We ran DFT-PBE on titanium substituting for tantalum (Ti_Ta) in monoclinic WTaSi₄ (space group C2/m, no. 12) (sublattice concentration 1/6) and found that its average DOS within approximately ±0.4 eV of the Fermi level is 0.261 states/eV per atom. When a neutral Si vacancy (next to 3 C) in Si3C (space group R-3m) (32-atom cell) is calculated with TPSS, the average DOS within approximately ±0.4 eV of the Fermi level is 0.206 states/eV per atom.